crystal, system, theory, remark, result
bare (110) face of GaP, "reaction Zn(C2H5)2(g) → ZnC2H5* + C2H5* (dissociative adsorption; ZnC2H5 goes to the P atom and C2H5 to the Ga atom) at two bonded surface atoms (bare Ga and bare P), computational cell spanning 1.25 nm^2", r2SCAN+rVV10, -, "change in the cell's outward dipole with the products adsorbed, from the surface before the step 0.28 e Å"
"OH/H-terminated Si0.5Ge0.5(100) (OH on Si and H on Ge in each dimer, alternating sides of the row)", "etch step (*Ge)2(*GeH)Si(OH) + H2O(g) → (*Ge)(*GeH)Si(OH)2 + *GeH (H2O breaking the Si-Ge back bond), site: Si, initial bonds: O 1.66 Å, Ge 2.38 Å, Ge 2.39 Å, Ge 2.46 Å, bond broken: 2.39 Å, cell area: 1.22 nm²", r2SCAN+rVV10, one random arrangement of the alloy, "dipole change Δμ per cell along the outward surface normal (TS minus starting surface) 0.23 e Å; net charge on the reacting Ge atom at the transition state from Hirshfeld population analysis -0.09 e; net charge on the reacting Si atom at the transition state from Hirshfeld population analysis 0.27 e; net charge on the reacting O atom at the transition state from Hirshfeld population analysis -0.13 e; net charge on the reacting H atom at the transition state from Hirshfeld population analysis 0.11 e; outward dipole moment of the cell with the products adsorbed, relative to the unreacted surface -0.01 e Å"
"Si(100)-(2×1), with one F on each dimer atom", "etch step Br2(g) → Br (on a further Si) + Br (on a further Si), with the surface's Si-Si parted (the first reaction of Br2 near the Si-Si back bond of (*Si)SiF3; once the site has reacted with 2 F2), 1.18 nm² cell", r2SCAN+rVV10, -, "dipole change Δμ per cell along the outward surface normal (TS minus starting surface) 0.08 e Å; outward dipole moment of the cell with the products adsorbed, relative to the unreacted surface 0.20 e Å"
"Ge(110), with one H on each top Ge atom", "etch step (*Ge)(*GeH)2GeH + I(g) → (*Ge)(*GeH)2Ge• + HI(g) (I• taking H), 1.36 nm² cell", r2SCAN+rVV10, -, "outward surface dipole change per cell from before to after the step, with any gas-phase product removed -0.03 e Å"
adsorbate-free rutile SnO2(110), "etch step CHF3(g) → CF2 (near the surface, with no covalent bond to it) + F (on 1 Sn) + H (on 1 O) (CHF3 breaking its C-F bond), lateral cell size: 1.29 nm²", r2SCAN+rVV10, other bonds change too; sensitive to the slab's thickness, dipole change Δμ per cell along the outward surface normal (TS minus starting surface) 0.25 e Å
"hydroxylated α-Al2O3(0001), with 15.3 bridging OH per nm²", "reaction O-AlMeCl* + H2O2 → O-AlCl(OMe)* + H2O (oxidant's insertion; following O-H* + AlMe2Cl → O-AlMeCl* + CH4; the grafted Al is bonded to one O and two OH of the surface), 1.37 nm² cell", r2SCAN+rVV10, -, "Δμz per cell (z outward, surface after the step minus surface before, any gaseous product removed) 0.15 e Å"
β-Si3N4(0001) surface with 6.0 NH2 groups and 6.0 NH groups per nm², "etch step (*N)2(*NH)Si(OCH3) + HCl(g) → (*N)2(*NH)SiCl + CH3OH(g) (HCl replacing OCH3), lateral cell size: 1.50 nm²", r2SCAN+rVV10, -, "outward surface dipole change per cell from before to after the step, with any gas-phase product removed -0.18 e Å"
"diamond(100)-(2×1), with one H on each dimer atom", "etch step (*C)2(*CH)CH + HCl(g) → (*C)2(*CH)CCl + H2(g) (HCl replacing H), 1.01 nm² cell", r2SCAN+rVV10, -, "dipole change Δμ per cell along the outward surface normal (TS minus starting surface) -1.33 e Å; net charge on the reacting C atom at the transition state from Hirshfeld population analysis 0.13 e; net charge on the reacting Cl atom at the transition state from Hirshfeld population analysis -0.41 e; outward surface dipole change per cell from before to after the step, with any gas-phase product removed -0.23 e Å"
(101) surface of α-cristobalite SiO2 with 4.9 Q³ silanols per nm², "reaction O-WCl5* + H2O → O-WCl4(OH)* + HCl (co-reactant's ligand exchange; following O-H* + WCl6 → O-WCl5* + HCl; the grafted W is bonded to one O of the surface), computational cell spanning 1.63 nm^2", r2SCAN+rVV10, -, "Δμz per cell (z outward, surface after the step minus surface before, any gaseous product removed) -0.18 e Å"
hydrogen-terminated 4H-SiC(11-20) surface, "neutral S atom on C's site, computational cell spanning 1.07 nm^2", r2SCAN+rVV10, includes a rearrangement of the surface, "change in the cell's outward dipole (with S in the fourth atomic layer, from the slab with S in the fifth atomic layer) 0.01 e Å"
AlN(10-10) with coadsorbed OH (one on each surface Al) and H (one on each surface N), "etch step *Al + *NH + HCl(g) + H2O(g) → *Al-Cl + *NH-H + H2O(g) (HCl splitting its H-Cl bond over Al and NH, with H2O as the proton's relay), lateral cell size: 0.93 nm²", r2SCAN+rVV10, "the surface is metastable, as it has a lower form", "outward surface dipole change per cell from before to after the step, with any gas-phase product removed -0.20 e Å"
bare zinc-blende ZnS(110), "etch step HCl(g) → Cl (on 1 Zn) + H (on 1 S), with the surface's Zn-S parted (HCl splitting its H-Cl bond, starting over Zn and S), lateral cell size: 1.22 nm²", r2SCAN+rVV10, -, "dipole change Δμ per cell along the outward surface normal (TS minus starting surface) -0.19 e Å; outward dipole moment of the cell with the products adsorbed, relative to the unreacted surface -0.30 e Å"
biaxially strained H-passivated Si(001)-2×1 (ε = −3.0%), "neutral N atom on Si's site, computational cell spanning 2.22 nm^2", r2SCAN+rVV10, includes a rearrangement of the surface, "change in the cell's outward dipole (with N in the top atomic layer, from the slab with N in the ninth atomic layer) 0.38 e Å; change in the cell's outward dipole (with N in the third atomic layer (between the dimer rows), from the slab with N in the ninth atomic layer) 0.00 e Å; change in the cell's outward dipole (with N in the third atomic layer (under a dimer row), from the slab with N in the ninth atomic layer) -0.02 e Å; change in the cell's outward dipole (with N in the fourth atomic layer (between the dimer rows), from the slab with N in the ninth atomic layer) -0.01 e Å; change in the cell's outward dipole (with N in the fourth atomic layer (under a dimer row), from the slab with N in the ninth atomic layer) 0.06 e Å; change in the cell's outward dipole (with N in the sixth atomic layer, from the slab with N in the ninth atomic layer) -0.01 e Å"